Simulation summary

Crystal  Symmetry  Case  Method  Remark  Result
Zn3Mg3Se5Te  P3m1  -  r2SCAN+SOC  -  conduction-band effective mass 0.16 m₀
MnNiPtAl  F-43m  -  DFT-LDA  -  electronic DOS in a window of about ±0.2 eV centered on the Fermi energy 0.611 states/eV per atom; average electron speed at the Fermi level 4.694 10⁵ m/s; degree of spin polarisation around EF -30.98 %; highest spin moment of any atom 3.458 Bohr magnetons
NaPS2  C2/c  in the NaAsS2 lattice  N12  doubtful  relative permittivity εr (electronic contribution, averaged over directions) 6.655; direction-averaged n(0) 2.580
VNb4  C2/m  -  PET-OMat-S (machine-learned potential)  without LO-TO splitting  top zone-centre optical mode 197 cm^-1
ScInSb2S6  R3m  ε_biax = -1.5% in the (0001) plane  PBE0  -  calculated band gap 1.53 eV
ZnCd2Al2Se6  P1  -  SevenNet-0 (machine-learned potential)  -  bulk modulus K 28 GPa
MgZnCdS3  P1  -  DFT (PBEsol)  -  mh* (harmonic average over directions) 0.441 m₀; GH 21.97 GPa; E_Hill 59.23 GPa; ν_VRH 0.348; vL (polycrystal) 5.015 km s⁻¹
AuIn  P4/nmm  -  HSE06 hybrid DFT  -  electronic DOS in a window of about ±0.4 eV centered on the Fermi energy 0.261 states/eV per atom